compound, system, method, remark, result
polar o-phase (Pca21) Hf₀.₅Zr₀.₅O₂ (100) film with 6 layers of metal ions and vacuum on both sides, "c-axis polarization, alternating hafnium and zirconium planes, H₂O uptake of 3 per 26 Å² per side", r²SCAN+rVV10, not checked against measurements; some molecules are loosely bound and turn easily; sensitive to the arrangement of H, "vacuum-level shift on going from the negatively to the positively polarised face -1.30 eV; ionisation energy change ΔIE from the bare film (bulk band-edge reference, two-face average) -1.98 eV"
polar o-phase (Pca21) HfO₂ (111) film with 5 layers of metal ions and vacuum on both sides, "c as the polar axis, uptake of 3 H₂O per surface in a 45 Å² cell", LDA on r²SCAN+rVV10 geometries, not checked against measurements; sensitive to the arrangement of H, vacuum-level shift on going from the negatively to the positively polarised face -1.91 eV
polar o-phase (Pca21) ZrO₂ (011) film with 8 layers of metal ions and vacuum on both sides, "1 N on O sites at the positive face and as many added H⁺ at the negative face per 38 Å² cell, polar c axis", PBEsol on r²SCAN+rVV10 geometries, not checked against measurements; sensitive to the arrangement of H, vacuum-level shift on going from the negatively to the positively polarised face 0.19 eV